DFT results

r2SCAN meta-GGA predicts that TlZnB5O10 in P21/c has a bulk modulus B of 118 GPa.

HSEsol predicts that Cs5AsS4F2 in Amm2 has a calculated Eg^dir of 3.21 eV, a calculated Eg (with SOC) of 3.21 eV, a density of 3.56 g/cm^3 and an energy relative to competing phases of 57 meV/atom.

r2SCAN meta-GGA predicts that Ga3BN4 in Cm has a density of 5.77 g/cm^3, an energy relative to competing phases of 271 meV/atom and a cohesive energy of 4.80 eV atom⁻¹.

r²SCAN+rVV10 gives Li2MgNiAs2 in I-42d a magnetic moment of 0.00 μB per atom.